Calculated properties

Within r2SCAN+rVV10//rev-vdW-DF2, the dissociation of adsorbed Si3H8 into adsorbed SiH3SiH2SiH2 and H on the I-covered, Si-terminated NbSi2(10-12) surface (5.2 I nm⁻²) (surface cell area 1.53 nm²) (remark: not checked against measurements; an adsorbed state may be short-lived; the layer rearranges into a higher form than its reference, and a lower one may exist) is found to have a reaction energy relative to isolated adsorbed species, without coadsorbate interactions of -0.66 eV.

Within DFT (PBEsol), the band of the antisymmetric deformation of CH3 bonded to Si (2 modes per cell) at the reacting site after the step SiHMe3 → SiMe3* + H* on bare molybdenum (110) substrate (cell area 1.1 nm²) (remark: such values missed their lab check in r2SCAN+rVV10; the product may have lower forms) is found to have a harmonic band position averaged over modes with intensities as weights of 1373 cm-1.

A pair made of a missing O atom and an Al atom occupying a Hf lattice site (V(O)–Al(Hf)) in ferroelectric orthorhombic hafnia (charge 0, spin 1/2, on the O site with 4 Hf at a mean 2.18 Å, about C1 symmetry, nucleus: O with 4 Hf at 2.12 to 2.32 Å, 4.12 Å from the atom with the most spin) was studied in hybrid DFT (HSE06) (remark: the electron may be partly the host's own), where its isotropic ¹⁷O HFCC equals -8.28 MHz, its axial component of the ¹⁷O hyperfine tensor, (A∥ − A_iso)/2 equals -3.05 MHz, its net unpaired spin inside the atomic Voronoi polyhedron equals 0.052 electrons, its spin-up minus spin-down s occupation in the atom's PAW sphere equals 0.001 electrons and its net p-electron spin within the atom's projector augmented-wave sphere equals 0.010 electrons.

Within r2SCAN-D4/SMD//B3LYP-D4, the aqueous cleavage of the Si-H bond of Si-H on the dimer of a nine-atom cage cut from Si(100) and capped with H (a cluster model of silicon) by water (helped by NH3) (plus 3 explicit H2O, etchant conc. 1 M, proceeding associatively on a path other than the lowest found) (remark: this method missed its lab check) is found to have a ΔG‡(25 °C, largest rise from reactants or any earlier minimum) of 97.1 kJ/mol.

A pair made of a missing Te atom and an Al atom occupying a Zn lattice site (V(Te)–Al(Zn)) in zincblende zinc telluride (defect charge +1, Cs point symmetry) was studied in HSE06 at r2SCAN's lattice (remark: the structure may be metastable in r2SCAN), where its length of the Al–Zn bond at the defect center in a supercell of 64 lattice sites with single-k-point sampling equals 2.646 Å.

Within DLPNO-CCSD(T)/CBS//B3LYP-D4 plus ωB97M-V/SMD solvation, the aqueous oxidation of the Si-B bond of SiH2(OH)-BH3⁻ (a cluster model of boron-doped silicon) by H2O2 with F⁻ (3 extra explicit H2O, preassociated etchant at 1 mol/L, concerted oxidation) (remark: this method missed its lab check; continuum solvation is poor at so high a charge) is found to have a ΔG‡(25 °C, largest rise from reactants or any earlier minimum) of 133.8 kJ/mol and a log10 of the Eyring rate constant per bond (s⁻¹) at 25 °C and 1 M preassociated etchant of -10.6.

Within r2SCAN+rVV10//rev-vdW-DF2, the reaction Cu(hfac)(cod)* + H* → Cu(cod)* + Hhfac* on Al/Cu-terminated η2-CuAl(001) (axes b < c < a) (Hhfac: hexafluoroacetylacetone (enol), cod: 1,5-cyclooctadiene, hfac: hexafluoroacetylacetonate) (remark: the same calculation in rev-vdW-DF2 missed its lab check; an adsorbed state has a lower form, perhaps behind a barrier; a lower path, on which other bonds change too, may exist; the path's real top is probably higher; probably too high; only an estimate, as no saddle converged) is found to have a transition-state energy relative to the separately adsorbed reactants of 1.30 eV.

Within hybrid DFT (HSE06), a Ca atom occupying an Al lattice site (Ca(Al)) in wurtzite aluminum nitride (P63mc, no. 186) (charge +1, spin 1, about Cs symmetry, nucleus: N with 3 Al at 1.91 to 1.94 Å and 1 Ca at 2.23 Å, with the most spin, mean of 2 alike) is found to have a net p-electron spin within the atom's projector augmented-wave sphere of 0.493 electrons.

A Cd atom occupying a Mo lattice site (Cd(Mo)) in 2H-molybdenum diselenide (P63/mmc, no. 194) was studied in hybrid DFT (HSE06), where its (0/-) level relative to the valence band maximum equals 0.21 eV and its (0/-) level's depth below the conduction band minimum equals 1.20 eV.

An O atom (bonded to 1 In and 3 Ga; 3.38 Å from the defect) at an O vacancy (charge 0; the missing O was bonded to 3 In and 1 Ga; nearest metals In at 1.7 Å, Ga at 2.1 Å, In at 2.3 Å, In at 2.4 Å and Ga at 3.0 Å) in amorphous In-Ga-O with In:Ga = 1:2 was studied in DFT (r2SCAN) (remark: not checked against measurements; a learned potential made the glass; with the core hole its sign may differ), where its O 1s BE shift (initial state only) vs. mean O BE of the defect-free film equals 1.17 eV and its initial-state ΔBE(O 1s) vs. the same atom without the defect equals 0.11 eV.

Within ωB97M-V/C-PCM//B3LYP-D4, the reaction of H3PO4 with Ga(OH)2(H2O)–NH2 (model compound for GaN) that cleaves the Ga–N linkage in aqueous solution (3 additional explicit waters, etchant concentration 1 mol/L, via initial coordination of the entering group to the metal) (remark: this method missed its lab check; includes the metal's uptake of water; the metal may hold too few waters) is found to have a relative Gibbs energy of the pre-reactive complex (25 °C, separated reactants as zero) of 0.8 kJ/mol and a G(TS1) − G(separated reactants) for Ga–O formation at 25 °C of 7.0 kJ/mol.

Within rev-vdW-DF2//r2SCAN+rVV10, the reaction I(g) → I(surface) on tungsten (110) surface, bare before adsorption, with 3.5 × 10¹⁴ I atoms/cm² adsorbed (0.85 nm² surface cell) (remark: r2SCAN+rVV10 missed its lab check) is found to have an average reaction energy from zero to this coverage of -3.60 eV.

Within r2SCAN+rVV10, the band of the Si-O stretch of OH bonded to Si (mixed with the bend of OH bonded to Si; motion of the slab's own bonds; the higher in wavenumber of 2 such; one mode per cell) at the reacting site after the step O-HfCl2(OH)* + H2O → O-HfCl(OH)2* + HCl (earlier: HfCl4 binds at O-H and loses Cl as HCl, then H2O replaces the grafted group's Cl with OH, releasing HCl) on SiO2(101) (α-cristobalite, 4.9 single silanols/nm²) (cell area 1.6 nm²) (remark: not checked against measurements; the product may have lower forms) is found to have an out-of-plane IR intensity per cell of 3.9 km/mol.

A pair made of H in an interstitial position and H in an interstitial position (H(i)–H(i)) in cubic scandia (charge state 0) was studied in DFT (r2SCAN), where its q_Bader(O) averaged over 2 atoms 3.6 Å from the defect center equals -1.38 e, its net atomic charge from Bader analysis for one O atom 3.7 Å from the center of the defect equals -1.38 e, its net atomic charge from Bader analysis for one Sc atom 3.7 Å from the center of the defect equals 2.07 e, its net atomic charge from Bader analysis for one Sc atom 3.9 Å from the center of the defect equals 2.08 e and its net atomic charge from Bader analysis for one Sc atom 4.0 Å from the center of the defect equals 2.07 e.

an unsupported 6-cation-layer ZrO2 (101) slab cleaved from the tetragonal P42/nmc phase (indices for (a, b, c) = (3.6, 3.6, 5.2) Å, 2 H2O(ads) per 45 Å² on each side) was studied in one-shot HSE06 on r2SCAN+rVV10 orbitals and geometries (remark: not checked against measurements; sensitive to the arrangement of H; the k-mesh can miss a band edge), where its electron affinity from the bulk CBM, averaged over both surfaces equals 1.90 eV.

the reaction Ti(N(CH3)2)2Cl2* → Ti(N(CH3)2)2Cl* + Cl* on Si-terminated C54-TiSi2(111) precovered with 7.3 CH3 per nm² (surface cell area 1.36 nm²) was studied in harmonic transition-state theory on optB88-vdW//rev-vdW-DF2 (remark: the same calculation in rev-vdW-DF2 missed its lab check on clean surfaces' barriers; the layer has a lower arrangement that the search missed; the surface itself rearranges; counts from the reactant's rearranged layer; the top may be too high, as its layer is in a higher form than the reactant's; may include a further rebuilding of the surface; may be too fast, as any rise to the separated fragments isn't counted), where its log10 of the probability of reaction per impinging gas molecule at 300 °C, provided the layer does not block it equals -13.9.